{"formula": "Al4 Mn1", "sg": "Im-3m", "case": "with the lattice vectors of MnGa4", "xc": "MVS", "DOS within ~0.4 eV of EF [states/eV per atom]": 0.317, "highest spin magnetic moment among all atomic sites [μB]": 1.746}
{"formula": "AlSb", "sg": "F-43m", "case": "-1.2% biaxial strain in the (001) plane", "xc": "r2SCAN", "E_strain [meV/atom]": 2.399, "average in-plane normal stress (+ tensile, − compressive) [GPa]": -1.102}
{"formula": "Ga3 N4 Y1", "sg": "R3m", "xc": "r2SCAN+D3(BJ)-ATM", "remark": "without LO-TO splitting", "highest optical phonon frequency at Γ [1/cm]": 745}
{"formula": "In1 Pb1 Sb1", "sg": "P63mc", "xc": "r2SCAN", "remark": "without LO-TO splitting", "highest optical phonon frequency at Γ [1/cm]": 118}
{"formula": "As1 Ge1 P1 Zn1", "sg": "R3m", "xc": "HSE06", "calculated bandgap [eV]": 0.00}
{"formula": "rocksalt ScS", "case": "uniaxial strain ε = +2.4% along [110]", "xc": "PBEsol", "lowest zone-center optical phonon frequency (negative if imaginary) [1/cm]": 314.0}
{"formula": "Ta5W", "sg": "C2/m", "xc": "HSE06", "calculated bandgap [eV]": 0.00}
{"formula": "Al1 N1 Si1 Ti1", "sg": "P63mc", "xc": "HSE06", "calculated bandgap [eV]": 0.00}
{"formula": "Ti2CSi", "sg": "Imm2", "xc": "PBEsol", "shear modulus (VRH average) [GPa]": 93.35, "modulus of elasticity (Hill average) [GPa]": 241.1, "isotropic Poisson ratio (VRH)": 0.291, "polycrystalline longitudinal sound velocity [km/s]": 8.213, "transverse elastic wave velocity in the polycrystal [km/s]": 4.457, "Debye temperature (elastic) [K]": 646.7}
{"formula": "Ag1 Mo1", "sg": "Amm2", "xc": "HSE06", "DOS within ~0.2 eV of EF [states/eV per atom]": 0.454}
{"formula": "Cl4 Cs1 O1 V1", "sg": "C2", "xc": "r2SCAN", "remark": "doubtful", "effective mass of electrons [mₑ]": 3.55}
{"formula": "As1 Ni5 Si1", "sg": "P4/mmm", "xc": "HSE03", "DOS within ~0.2 eV of EF [states/eV per atom]": 0.437, "shear modulus (VRH average) [GPa]": 68.34, "modulus of elasticity (Hill average) [GPa]": 184.1, "elastic stiffness c11 [GPa]": 278.6, "elastic stiffness c12 [GPa]": 140.3, "elastic stiffness c13 [GPa]": 177.3}